First-principles data

Formula; Space group; Theory; Plasma energy ħω_p [eV]; r.m.s. band velocity at the Fermi level [×10⁶ m/s]; Electronic density of states N(EF) for both spin directions [per eV per atom]; λep; Transport EPC parameter; Phonon energy ħω where cumulative λtr(ω) reaches λtr/2 [meV]
Nb-Ir compound Nb₃Ir; Pm-3n, #223; r²SCAN; 4.2; 0.46; 0.54; 0.48; 0.49; 18